Calculated properties

Within BLYP, a neutral V_C center (next to 5 Al) in Al4Zr2C5 in R-3m, no. 166 (33-atom cell, μi = μi(pure element)) (remark: doubtful: it includes the strain energy of another functional's geometry) is found to have an energy of formation of 0.8 eV.
Within PBEsol, EuRh2As2(100) surface in I4/mmm, no. 139 (slab thickness = 4.0 Å) is found to have a vacuum work function of 4.6 eV.